DFT (LDA) run on rutile TiO2 with 1 Al for Ti and 1 F for O in 8 formula units, lowest arrangement found, (110) film clamped to the lattice of SnO2, space group P1, the ideal rutile cell's axes a ≤ b (remark: not checked against measurements; undoped rutile TiO2 comes out much too soft; includes local shifts around the defects) finished: average a-axis polar displacement of titanium atoms = 0.067 Å, mean polar displacement Δ_Ti along b = 0.032 Å, average c-axis polar displacement of titanium atoms = 0.093 Å
DFT-PBEsol run on perovskite CaTiO3, (001) film at -2% biaxial strain, space group Pm, pseudocubic axes a ≤ b (remark: not checked against measurements) finished: average a-axis polar displacement of titanium atoms = 0.002 Å, mean polar displacement Δ_Ti along b = 0.000 Å, average c-axis polar displacement of titanium atoms = 0.104 Å
DFT-PBEsol run on strontium- and tantalum-doped TiO2 anatase (1 Sr and 2 Ta in place of titanium in 16 formula units), most stable of the configurations tested, unstressed, C2 space group, axes in the ideal anatase setting with a ≤ b (remark: not checked against measurements; includes local shifts around the defects) finished: average a-axis polar displacement of titanium atoms = 0.002 Å, mean polar displacement Δ_Ti along b = 0.002 Å, average c-axis polar displacement of titanium atoms = 0.000 Å, polarization estimated from nominal ionic charges = 1.7 μC cm⁻²
r2SCAN+rVV10 run on a (100) superlattice of rutile TiO2 and SnO2, 3 and 3 cation planes in turn, stress-free, space group P2, the ideal rutile cell's axes (remark: not checked against measurements; undoped rutile TiO2 comes out much too soft) finished: average a-axis polar displacement of titanium atoms = 0.000 Å, mean polar displacement Δ_Ti along b = 0.000 Å, average c-axis polar displacement of titanium atoms = 0.152 Å